Calculated properties

(111) surface of cubic bixbyite In2O3, initially clean, following adsorption of 10.1 HCl nm⁻², removal of one surface atom as InCl3(g), A = 1.78 nm² per surface cell by rev-vdW-DF2//r2SCAN+rVV10 (remark: not checked against measurements; a rebuilt layer, which a real surface needn't reach; an upper bound) => E_removal (easiest site found, any ligands from the surface) 1.26 eV
In-Zn-O in the amorphous phase (In:Zn at. ratio 1:2), O atom (bonded to 1 In and 3 Zn at 1.98 to 2.15 Å), undefected host, quenched structure no. 2 by HSE06 on r2SCAN geometries (remark: such values missed their lab check; a learned potential made the glass) => NQCC C_Q for ¹⁷O 3.20 MHz
substitutional N at the Ta site 4.0 Å below the Al-terminated Al3Ta(110) surface, N shifts off the site during geometry optimization by rev-vdW-DF2 => z(N) − z(top atoms of clean surface) -3.98 Å, off-centre displacement of the nitrogen atom 1.63 Å, r(N–nearest Al) 1.95 Å, Bader charge of the nitrogen atom -2.50 e, max. host atom displacement 0.12 Å
Al1 As4 In3 (space group P-43m, cubic), substitutional Si on the As site, chemically ordered alloy by DD-RSH-CAM => distance between Si and its nearest neighbor Al in the 0 charge state 2.44 Å, off-centre displacement of the Si atom at charge 0 0.09 Å
F/α-cristobalite SiO2(101) at a coverage of 4.9 nm⁻², etch step (*O)SiF3 + H(g) → *OH + SiF3(g) (H• breaking the last Si-O back bond, from the O side; once the site has reacted with 2 HF), 1.63 nm² slab model by transition-state theory on RPBE//r2SCAN+rVV10 (remark: r2SCAN+rVV10 missed its lab check on barriers; a lower path may exist; semilocal DFT tends to lower or remove radicals' barriers) => base-10 logarithm of the reaction rate in s⁻¹ per unoccupied site, starting from the gaseous reactant at 1 Torr and 25 °C -20.1, base-10 logarithm of the reaction rate in s⁻¹ per unoccupied site, starting from the gaseous reactant at 1 Torr and 250 °C -9.2, base-10 logarithm of the reaction rate in s⁻¹ per unoccupied site, starting from the gaseous reactant at 1 Torr and 600 °C -3.4
elementary step NH3* + Cl* → NH2* + HCl* on W(110) by rev-vdW-DF2 (remark: this method missed its lab check; only an estimate, as no saddle converged) => activation barrier with respect to the separately adsorbed reactants 1.76 eV
low-density amorphous InGaZnO4 (4.75 g/cm³), O atom (of a hydroxyl; neighbours Zn at 1.91 Å (which has 3 O), Ga at 1.95 Å (4 O); H at 0.972 Å; 0.97 Å from the defect) at interstitial H (charge +1; as a hydroxyl; nearest metals Zn at 2.4 Å, Ga at 2.5 Å, Zn at 2.7 Å, Zn at 3.3 Å and Zn at 3.3 Å) by HSE06 ΔSCF on r2SCAN geometries (remark: a learned potential made the glass; includes a lasting rearrangement of the glass; without the cell's charged background, about 0.2 eV higher per unit of positive charge) => EB(O 1s) − ⟨EB(O 1s, defect-free film)⟩ 2.20 eV
HfO2 (amorphous) on WSe2 (monolayer), Hf atom (bonded to 7 O at 1.98 to 2.34 Å; 2.0 Å from the defect's centre; 2.9 Å into the amorphous HfO2 from the interface) at an O dangling bond (backed by two Hf) (charge -1; 1.6 Å into the amorphous HfO2 from the interface) in a stack by r2SCAN ΔSCF on HSE06+D3(BJ) geometries (remark: atoms' shifts narrowly missed their lab check; one small model of the interface; the frozen core made Hf's shifts 21% too large in test molecules) => Hf 4f BE shift vs. the same atom without the defect -0.60 eV
dissociation of adsorbed BI3 into adsorbed BI2 and I on B-precovered Mo(110) (23.2 B atoms per nm²), lateral cell area: 1.12 nm² by rev-vdW-DF2 => breaking B-I bond distance at the TS 2.98 Å, ν‡ (magnitude of the imaginary frequency, fixed slab) 51 cm^-1, net adsorbate charge at the transition state from Bader analysis -0.03 e, ZPE correction to Ea,fwd 0.00 eV
amorphous oxide with a metal composition of In:Ga:Zn = 4:2:3, Ga atom (bonded to 4 O at 1.78 to 1.92 Å), undefected host, quenched structure no. 4 by HSE06 on r2SCAN geometries (remark: such values missed their lab check; a learned potential made the glass) => C_Q (e²qQ/h) of ⁷¹Ga -26.4 MHz
nickel monoaluminide (NiAl) (space group Pm-3m, cubic), freestanding 0.61 nm (110) film, conduction along [1-10] at 300 K, 3 atomic planes thick by r2SCAN meta-GGA (remark: not checked against measurements) => ballistic electrical conductance per unit width with a rigid -0.2 eV shift of the Fermi level 7.02 G₀/nm, ballistic electrical conductance per unit width with a rigid -0.1 eV shift of the Fermi level 6.90 G₀/nm, ballistic electrical conductance per unit width with a rigid +0.1 eV shift of the Fermi level 7.41 G₀/nm, ballistic electrical conductance per unit width with a rigid +0.2 eV shift of the Fermi level 7.60 G₀/nm
amorphous In-Ga-Zn oxide (In:Ga:Zn = 3:1:2), In atom (neighbours O at 2.10, 2.15, 2.17, 2.20, 2.21 and 2.21 Å; nearest metal Zn at 2.93 Å; 4.2 Å from the defect) at interstitial H (charge 0; as H on metal; nearest metals Zn at 1.7 Å, In at 2.6 Å, In at 2.7 Å, Zn at 3.0 Å and Ga at 3.0 Å) by r2SCAN meta-GGA (remark: a learned potential made the glass; the structure isn't a minimum in HSE06; this method's Ga and In couplings were 30 to 70% too small in two measured radicals; the isotropic part lacks core polarization; this form is never the stable one in HSE06) => Fermi contact term for ¹¹⁵In 21.4 MHz, ¹¹⁵In hyperfine coupling tensor principal component (smallest in magnitude) 18.1 MHz, intermediate-magnitude principal value of the ¹¹⁵In hyperfine tensor 18.7 MHz, ¹¹⁵In hyperfine coupling tensor principal component (largest in magnitude) 27.3 MHz